Task: estimate the DFT-LDA result for Ba2SrWS6 in C2/m (remark: doubtful: it includes the strain energy of another functional's geometry).
Answer: heat of formation -1.50 eV atom⁻¹